First-principles data

tetragonal AlPt$_3$ (P4/mbm, no. 127), substitutional Be on the Pt site (site 3 of 3), 1 in 24
functional: MS-B86bl
remark: doubtful: it includes the strain energy of another functional's geometry
substitution energy: -0.30 eV

TiSn3S4Te4 (C2), Nb substituting for Sn (next to 2 S and 4 Te), 1 in 6
functional: r2SCAN
substitution energy: -1.68 eV